Calculated properties

r2SCAN+rVV10 predicts that C8H2Br4S2 (space group C2/c) has a mean Bader charge (C) of -0.10 e, a mean Bader charge (H) of 0.10 e, a mean Bader charge (S) of 0.36 e and a mean Bader charge (Br) of -0.02 e.

r2SCAN+rVV10 predicts that C4H8CdF4MoN2O4 (space group P3_221) has a formation energy of -1.09 eV/atom.

DFT-r2SCAN gives Sr4Pd3Ag (space group Pmm2) a permittivity at 633 nm (ε1) of -2.1 and a permittivity at 633 nm (ε2) of 13.

r2SCAN+U gives Mn2NbV3O12 (space group Pm) an other spins edge below the valence band top of 1.74 eV and an other spins edge above the conduction band bottom of 0.22 eV.

DFT-r2SCAN predicts that La4Os6O19 (space group I23) has an electrons per atom (filled shells, La 5d) of 1.0, a band centre from the Fermi level (filled shells, La 5d) of -4.96 eV, an electrons per atom (filled shells, La 4f) of 0.2, a band centre from the Fermi level (filled shells, La 4f) of -3.79 eV, an electrons per atom (filled shells, Os 5d) of 5.5 and a band centre from the Fermi level (filled shells, Os 5d) of -4.88 eV.

r2SCAN+rVV10 gives Nb2Te6I (space group P2_1/c) a nearest neighbours (Nb–Te) of 2.73 Å, a nearest neighbours (Te–Te) of 2.77 Å and a nearest neighbours (Nb–I) of 2.88 Å.

DFT-r2SCAN gives PrGaO3 (space group Pnma) a volume of 11.7 Å³/atom.

DFT-r2SCAN predicts that CoAl6 (space group Cmcm) has a nearest neighbours (Co–Al) of 2.41 Å.

DFT-r2SCAN predicts that VFeCoIr (space group Pmmm) has a net magnetic moment of 0.69 μB/atom.

DFT-r2SCAN predicts that Mg2Ga2Sn (space group P4/mbm) has a volume of 20.4 Å³/atom.

r2SCAN+rVV10 predicts that K4NaCuO2Se (space group P4/mmm) has a distance to the next valence band of 0.00 eV.

DFT-r2SCAN gives Pu2Rh2In (space group P4/mbm) a states at Fermi level with spin-orbit coupling of 1.63 per eV per atom.

r2SCAN+rVV10 gives Li2TlI2Br (space group P-4m2) a field gradient Vzz (I) of -8.41 ×10²¹ V/m², a field gradient's asymmetry (I) of 0.51, a quadrupole coupling size (I) of 140 MHz, a highest NQR line (I) of 40.1 MHz, a field gradient Vzz (Br) of -2.76 ×10²¹ V/m² and a field gradient's asymmetry (Br) of 0.00.

r2SCAN+rVV10 gives C2H2CaO4 (space group P43212) a quadrupole coupling size (H) of 0.172 MHz, a highest NQR line (H) of 0.130 MHz, a field gradient Vzz (C) of 4.29 ×10²¹ V/m² and a field gradient's asymmetry (C) of 0.46.

DFT-r2SCAN predicts that Mg2Rh3O8 (space group C2/m) has a resistivity times mean free path along worst axis of 644 ×10⁻¹⁶ Ω m².

r2SCAN+U predicts that AuIn2PuO8 (space group C2/m) has a mean Bader charge (Au) of 1.26 e, a mean Bader charge (In) of 2.03 e, a mean Bader charge (Pu) of 2.82 e and a mean Bader charge (O) of -1.02 e.

DFT-r2SCAN predicts that Ti3Rh4Cu (space group P4/mmm) has a colour CIELAB (L*) of 78, a colour CIELAB (a*) of 0.00, a colour CIELAB (b*) of -4 and a colour CIELAB (C*) of 4.

r2SCAN+rVV10 gives BaAg3Te3 (space group P63/m) a wavelength (dip in reflectance) of 720 nm and a reflectance (dip in reflectance) of 7 %.

DFT-HSE06 gives C14H11N2O11Tb (space group P-1) (remark: 4f levels left out) a computed band gap of 3.85 eV.

r2SCAN+U predicts that BaSnVF6 (space group P1) has an elastic constant (C24) of -3.3 GPa, an elastic constant (C25) of 5.5 GPa, an elastic constant (C26) of -15.3 GPa, an elastic constant (C34) of 0.1 GPa, an elastic constant (C35) of 2.7 GPa and an elastic constant (C36) of -9.1 GPa.

DFT-r2SCAN predicts that NaAlSeS (space group I2_12_12_1) has a formation energy of -1.32 eV/atom.

r2SCAN+rVV10 gives Rb2Ca2US6 (space group C2/m) an energy above hull of 45 meV/atom, a cohesive energy of 4.61 eV/atom, a density of 3.53 g/cm³ and a formation energy with spin-orbit coupling of -1.849 eV/atom.

DFT-r2SCAN gives Ta2RuRh (space group C2/m) a formation energy of -0.40 eV/atom.

DFT-HSE06 predicts that Fr2TiTe3O12 (space group R-3m) has a computed band gap of 3.27 eV.

DFT-r2SCAN gives Ca4Ag2O (space group I4/mmm) a unscreened plasma energy of free electrons of 3.10 eV, a least unscreened plasma energy over polarisations of 1.51 eV, a lowest plasmon of 2.78 eV, a width of clear window above plasmon of 0.00 eV, a plasmonic quality −ε1/ε2 at 633 nm of 1.0 and a sunlight absorbed by an opaque piece of 39 %.

DFT-r2SCAN predicts that Sc2ZrIr (space group Pnma) has an interband ε2 (3 eV) of 12 and an interband ε2 (5 eV) of 7.9.

r2SCAN+rVV10 predicts that ordered Rb0.8Na0.2I (space group R-3m) has an energy above hull of 13 meV/atom, a cohesive energy of 2.82 eV/atom, a density of 3.67 g/cm³ and a formation energy with spin-orbit coupling of -1.636 eV/atom.

DFT-r2SCAN predicts that Ba5In2Ga (space group Pbam) has a volume of 41.8 Å³/atom.

DFT-r2SCAN gives V5Ni (space group Cmmm) a net magnetic moment of 0.03 μB/atom.

r2SCAN+rVV10 gives Nb3Se2S4 (space group P3m1) a computed band gap of 0.00 eV.

r2SCAN+rVV10 gives Cd(NH3)2F2 (space group C2/m) a mean Bader charge (Cd) of 1.36 e, a mean Bader charge (N) of -1.20 e, a mean Bader charge (H) of 0.44 e and a mean Bader charge (F) of -0.81 e.

DFT-r2SCAN gives LiTl2VO4 (space group Cmc2_1) a mean electron effective mass of 1.60 m_e.